Calculated properties

At the rev-vdW-DF2 level, the reaction Al(CH3)3* → Al(CH3)2* + CH3* on Al-terminated RuAl(100) precovered with 1.9 tmm per nm² (1.07 nm² cell, tmm: trimethylenemethane) (remark: this method puts whole depositions too far uphill) shows a reaction energy with each species adsorbed separately of 0.31 eV.
At the RPBE//rev-vdW-DF2 level, the reaction acac* + H2O* → Hacac* + OH* on Rh(100) (Hacac: acetylacetone (enol), acac: acetylacetonate) (remark: not checked against measurements) shows a reaction energy with each species adsorbed separately of -0.12 eV.
At the optB88-vdW//rev-vdW-DF2 level, dissociation of adsorbed cyclo[CH(O)CHCHCH₂CHCH] into cyclo[CH(O)CHCHCHCHCH]* and H* on Ir(100) (remark: not checked against measurements) shows a reaction energy with each species adsorbed separately of -0.24 eV.